DFT results

formula & space group & case & method & remark & surface energy [J/m²] & measured \\
\hline
rhombohedral InBP$_2$(11$\bar{2}$0) surface & R3m, No. 160 & 7.2 Å thick & GGA-PBEsol & doubtful: it includes the strain energy of another functional's geometry & 0.2 & - \\
α-quartz germanium dioxide(0001) surface & - & 9.6 Å thick & PET-MAD-S 1.6 (machine-learned potential) & - & 0.7 & - \\
AlB2-type magnesium diboride(11$\bar{2}$0) surface & P6/mmm, No. 191 & 6.2 Å thick & PBE+D3(BJ) & doubtful: it includes the strain energy of another functional's geometry & 2.9 & - \\
TiCoNiSi6 & I4mm & (100) surface, 3.6 Å film & DFT-LDA & - & 1.7 & - \\
rhombohedral lithium niobate(11$\bar{2}$0) surface & R3c, No. 161 & 5.2 Å thick & SevenNet-0 (machine-learned potential) & - & 0.8 & - \\
marcasite iron ditelluride(010) surface & - & 18.5 Å thick & WC & doubtful: it includes the strain energy of another functional's geometry & 1.1 & - \\
cubic indium(110) surface & Im$\bar{3}$m, No. 229 & 13.4 Å thick & MACE-MPA-0 (machine-learned potential) & - & 0.3 & In (I4/mmm): mean surface energy 0.63 J/m² (generally measured just below the melting point) \\
orthorhombic ordered Ge$_{0.5}$Si$_{0.5}$O$_2$(010) surface & P2$_1$2$_1$2, No. 18 & 9.4 Å thick & GGA-PBE & - & 1.0 & - \\
Ni2B & I4/mcm & (101) surface, 6.4 Å film & PBE+rVV10L & doubtful: it includes the strain energy of another functional's geometry & 2.6 & - \\
orthorhombic SnNi$_3$(100) surface & Pmmn, No. 59 & 8.6 Å thick & MACE-MPA-0 (machine-learned potential) & - & 1.5 & - \\
HfSiO4 & I-4m2 & (100) surface, 7.5 Å film & SevenNet-0+D3(BJ) (machine-learned potential) & - & 0.8 & - \\
orthorhombic GaIn$_2$Sb$_3$(010) surface & Imm2, No. 44 & 6.8 Å thick & DFT-LDA & doubtful: it includes the strain energy of another functional's geometry & 0.6 & - \\
trigonal InBPAs(11$\bar{2}$0) surface & P3m1, No. 156 & 5.6 Å thick & PET-OMat-S (machine-learned potential) & - & 0.3 & - \\
tetragonal Rb$_5$H$_4$Cl(001) surface & I4/mmm, No. 139 & 12.4 Å thick & PBE+D3(BJ) & doubtful: it includes the strain energy of another functional's geometry & 0.2 & - \\
monteponite (cadmium oxide) & - & (001) surface, 18.8 Å thick & DFT-LDA & doubtful: it includes the strain energy of another functional's geometry & 0.9 & CdO (Fm-3m): mean surface energy 0.5 J/m² (rough surface enthalpy from heat of dissolution of powder, heat of solution calorimetry) \\
monoclinic molybdenum diphosphide(100) surface & C2/m, No. 12 & 3.7 Å thick & GGA-PBE & - & 1.4 & - \\
monoclinic ordered Mg$_{0.6}$Zn$_{0.4}$O(100) surface & C2/m, No. 12 & 17.5 Å thick & SevenNet-0 (machine-learned potential) & - & 2.2 & - \\
tetragonal ordered Hf$_{0.2}$Zr$_{0.8}$O$_2$(100) surface & I4/m, No. 87 & 8.0 Å thick & GGA-PBEsol & - & 2.5 & - \\
monoclinic ordered Al$_{0.75}$In$_{0.25}$P$_{0.5}$Sb$_{0.5}$(010) surface & Cm, No. 8 & 8.4 Å thick & GGA-PBE & - & 0.6 & - \\
Pt2Bi3Sb & R-3 & (0001) surface, 4.0 Å film & r²SCAN & doubtful: it includes the strain energy of another functional's geometry & 0.4 & - \\
WC-type niobium nitride(11$\bar{2}$0) surface & - & 4.4 Å thick & r²SCAN & - & 3.2 & - \\
α-cristobalite silica(001) surface & - & 10.7 Å thick & CHGNet 0.3.0 (machine-learned potential) & - & 1.9 & SiO2 (amorphous): mean surface energy 0.259 J/m² (296 K, surface enthalpy, dried precipitated silica gel, heat of solution calorimetry) \\
monoclinic VTaO$_5$(010) surface & P2$_1$/m, No. 11 & 5.6 Å thick & GGA-PBEsol & - & 0.6 & - \\
RuPdSi4 & R-3m & (11-20) surface, 4.0 Å film & GGA-PBE & - & 1.0 & - \\